A substitutional niobium impurity at the tin site (NbSn) in rutile tin dioxide (in the growth regime where the defect forms most readily) was studied in r²SCAN with HSE06 band edges (remark: further charges may be stable), where its formation energy with Fermi level in mid gap equals -1.18 eV.

Within r²SCAN+rVV10 shifted to the HSE06 gap, C6N2Se2S2Cl2 in #14 is found to have a refractive index at 589 nm of 1.60.

Ca2BiSbO6 in R3 was studied in r2SCAN, where its rms displacement along one axis at 298 K (Ca) equals 0.085 Å, its rms displacement along one axis at 298 K (Bi) equals 0.076 Å, its rms displacement along one axis at 298 K (Sb) equals 0.062 Å and its rms displacement along one axis at 298 K (O) equals 0.092 Å.

Ti2MnGa in #123 was studied in r²SCAN with spin–orbit coupling, where its orbital moments (spins along c, Ti) equals -0.014 μB, its orbital moments (spins along c, Mn) equals 0.009 μB, its orbital moments (spins along a, Ti) equals -0.012 μB and its orbital moments (spins along a, Mn) equals 0.009 μB.

Within r2SCAN, LaTa3O9 in #62 (at T = 300 K) is found to have a lattice thermal conductivity (a) of 2.0 W/(m K), a lattice thermal conductivity (b) of 5.1 W/(m K) and a lattice thermal conductivity (c) of 1.7 W/(m K).

Within r²SCAN with spin–orbit coupling, MnIrPtGa in #119 is found to have an orbital moments (spins along a, Mn) of 0.045 μB.

Mobile holes (h⁺) in delta-germanium disulfide was studied in r²SCAN with spin–orbit coupling, where its highest power factor over relaxation time (900 K) equals 11 ×10¹⁰ W/(m K² s).

the P63/mmc potassium bismuthide (0001)/F-43m boron phosphide (111)B interface was studied in r²SCAN+rVV10 with HSE06 band edges (remark: this method missed its lab check), where its valence offset (film less substrate) equals 0.30 eV.

Within r2SCAN, SrIrO3 in #167 is found to have a field gradient Vzz (Ir) of 6.93 ×10²¹ V/m² and a field gradient's asymmetry (Ir) of 0.03.

Bi2MnTeO8 in #12 was studied in r²SCAN+U, where its resistivity times mean free path along worst axis equals 290 ×10⁻¹⁶ Ω m².

Within r²SCAN with spin–orbit coupling, Mn2NiPd8 in #12 is found to have an orbital moments (spins along b, Mn) of 0.018 μB, an orbital moments (spins along b, Ni) of 0.082 μB, an orbital moments (spins along [−0.04 0 1], Mn) of 0.017 μB and an orbital moments (spins along [−0.04 0 1], Ni) of 0.082 μB.

Within r2SCAN, Ag2HfTi2S6 in #162 is found to have a net magnetic moment of 0.00 μB/atom.